DFT results

Q: What does DD-r2SCANH give for a P-for-S substitution in MgS (P42/mnm) (site fraction 1/16)?
A: The calculated gap between filled and empty levels is 2.864 eV, the net spin moment of the cell is 1 μB and the largest spin moment on one atom is 0.340 μB.

Task: estimate the vdW-DF3-opt2 result for an Al-for-In substitution (site 4 of 5) in In7GaP6Sb2 (Cm) (site fraction 1/14).
Answer: calculated gap between filled and empty levels 0.181 eV

Q: What does DFT-HSE06 give for Sb substituting for Sn in Pb2SnSSe2 (P-3m1) (1 in 4)?
A: The calculated gap between filled and empty levels is 0.000 eV.

Task: estimate the DFT-HSE06 result for SrRuP2O8 (C2/m).
Answer: calculated gap between filled and empty levels 1.989 eV and largest spin moment on one atom 1.293 μB

Task: estimate the HISS result for an ultrathin sheet of WO2F2.
Answer: calculated gap between filled and empty levels 2.323 eV

Task: estimate the DFT-HSE06 result for Re substituting for Mo in α-MoO3 (Pnma) (25% Re).
Answer: calculated gap between filled and empty levels 0.000 eV

Q: What does DFT-HSE06 give for a Fe-for-Zn substitution in ilmenite-type ZnSiO3 (R-3) (site fraction 1/8)?
A: The calculated gap between filled and empty levels is 3.670 eV, the net spin moment of the cell is 4 μB and the largest spin moment on one atom is 3.671 μB.

Q: What does r2SCAN+D3(BJ)-ATM give for a neutral In interstitial in In6GaN7 (Imm2) (28-atom supercell)?
A: The calculated gap between filled and empty levels is 0.000 eV.

Q: What does DFT-HSE06 give for a Ti-for-Y substitution in KYIn2Cl6 (R3) (site fraction 1/4)?
A: The calculated gap between filled and empty levels is 2.631 eV, the net spin moment of the cell is 1 μB and the largest spin moment on one atom is 0.895 μB.

Q: What does DFT-PBEsol give for In substituting for Ni in Ca2NiN2 (I4/mmm) (1 in 6) (remark: doubtful: it relaxed to a cell whose proportions differ from the given one's by over 8%)?
A: The calculated gap between filled and empty levels is 0.000 eV.

Q: What does DFT-HSE06 give for a Li-for-Zn substitution (site 1 of 4) in Cd4Zn4S7Te (Pm) (site fraction 1/8)?
A: The calculated gap between filled and empty levels is 0.000 eV.

Task: estimate the DFT-HSE06 result for In6GaNAs6 (Cm).
Answer: calculated gap between filled and empty levels 0.051 eV

Task: estimate the DFT-HSE06 result for TaPd11Sn4 (Amm2) (close pair).
Answer: calculated gap between filled and empty levels 0.000 eV

Task: estimate the DFT-HSE06 result for an As-for-Se substitution (site 2 of 3) in a sheet of ordered MoS0.5Se1.5 (site fraction 1/18).
Answer: calculated gap between filled and empty levels 0.000 eV

Task: estimate the DFT (LDA) result for Tl substituting for Hg (site 4 of 5) in MgHg5SeTe5 (Cm) (5% Tl).
Answer: calculated gap between filled and empty levels 0.000 eV

Q: What does r2SCAN+rVV10 give for a Fe-for-Cu substitution (site 1 of 2) in Cu3AsS4 (Pmn21) (site fraction 1/12)?
A: The calculated gap between filled and empty levels is 0.000 eV.

Q: What does SCAN+rVV10 give for a Pb-for-Sn substitution in rock-salt SnSe (site fraction 1/16) (remark: doubtful: the k-points may have missed a band edge, or a crossing of bands)?
A: The calculated gap between filled and empty levels is 0.000 eV.

Task: estimate the DFT-r2SCAN result for Ba3VO5 (I4/mcm).
Answer: calculated gap between filled and empty levels 0.377 eV

Task: estimate the HISS result for a Sb-for-S substitution (site 3 of 7) in Cd4HgZn2S7 (Cm) (site fraction 1/21).
Answer: calculated gap between filled and empty levels 1.158 eV, net spin moment of the cell 1 μB and largest spin moment on one atom 0.291 μB

Task: estimate the DD-r2SCANH result for a Ge-for-Ta substitution in beta-Li3TaO4 (site fraction 1/4).
Answer: calculated gap between filled and empty levels 3.598 eV, net spin moment of the cell 1 μB and largest spin moment on one atom 0.482 μB

Q: What does HISS give for a neutral vacancy on the O sublattice (next to 1 V and 1 W) in VNbW2O10 (P4mm) (28-atom supercell)?
A: The calculated gap between filled and empty levels is 1.371 eV, the net spin moment of the cell is 2 μB and the largest spin moment on one atom is 1.679 μB.

Task: estimate the DFT-HSE06 result for a Ba-for-La substitution in LaSbP2 (Cm) (x_Ba = 11.1%).
Answer: calculated gap between filled and empty levels 0.000 eV

Q: What does rVV10 give for a Pb-for-In substitution in InGa5S6 (P3m1) (site fraction 1/4) (remark: doubtful: the moment doesn't fit the electron count, so bands are partly filled on this k-mesh)?
A: The calculated gap between filled and empty levels is 0.000 eV.

Task: estimate the DFT-r2SCAN result for a Mn-for-Cu substitution in α-CuInSe2 (site fraction 1/8) (remark: doubtful: the moment doesn't fit the electron count, so bands are partly filled on this k-mesh).
Answer: calculated gap between filled and empty levels 0.000 eV

Q: What does DFT-HSE06 give for an Al-for-Sn substitution (site 2 of 2) in HgZnSn2Sb4 (I-4) (site fraction 1/8)?
A: The calculated gap between filled and empty levels is 0.000 eV.

Task: estimate the SCAN result for Cd2HgTe3 (Pmn21).
Answer: calculated gap between filled and empty levels 0.148 eV

Q: What does DSH give for F substituting for O (site 3 of 3) in NaFeSe2O8 (C2/m) (1 in 24)?
A: The calculated gap between filled and empty levels is 2.769 eV, the net spin moment of the cell is 14 μB and the largest spin moment on one atom is 4.415 μB.

Task: estimate the DFT-HSE06 result for Pt substituting for Ru in FeSi-type RuSi (P213) (1 in 16) (remark: doubtful: a hybrid seldom loses a moment, so this one has probably kept a false state from its start).
Answer: calculated gap between filled and empty levels 0.000 eV, net spin moment of the cell 0.000 μB and largest spin moment on one atom 0.000 μB

Task: estimate the DFT-HSE06 result for a Co-for-Li substitution (site 1 of 2) in Li2BeSiTe4 (I-4) (site fraction 1/8).
Answer: calculated gap between filled and empty levels 1.188 eV, net spin moment of the cell 2 μB and largest spin moment on one atom 1.909 μB

Task: estimate the DFT-HSE06 result for a Fe-for-Ti substitution in ilmenite NiTiO3 (site fraction 1/8) (remark: not the ground state).
Answer: calculated gap between filled and empty levels 1.912 eV, net spin moment of the cell 18 μB and largest spin moment on one atom 2.432 μB

Task: estimate the HSE06+D3(BJ) result for Bi substituting for As in As2Te3 (P-1) (1 in 18) (remark: doubtful).
Answer: calculated gap between filled and empty levels 0.167 eV

Task: estimate the DFT-HSE06 result for a Cd-for-In substitution (next to 3 As and 1 Sb) in ordered InAs0.875Sb0.125 (I-42m) (site fraction 1/16).
Answer: calculated gap between filled and empty levels 0.000 eV